Computed values

Calculations on ordered GeTe0.75Se0.25 (No. 160) with PBEsol (remark: doubtful: it includes the strain energy of another functional's geometry) yield an energy of mixing from GeTe and GeSe in the R3m structure of 12.63 meV/atom.
Calculations on ordered GeTe0.25Se0.75 (No. 160) with PBEsol (remark: doubtful: it includes the strain energy of another functional's geometry) yield an energy of mixing from GeTe and GeSe in the R3m structure of 20.22 meV/atom.